Simulation summary

Sc3BSe6 (Cmc21) by r2SCAN shifted to the HSE06 gap -> refractive index along the a axis at 589 nm 3.49, refractive index n along [010] at λ = 589 nm 3.28, index of refraction for c-polarized light (589 nm) 3.23
KNpF5 (C2/c) by r2SCAN+U -> magnitude of the spin contribution to the neptunium magnetic moment in the presence of SOC 2.41 μ_B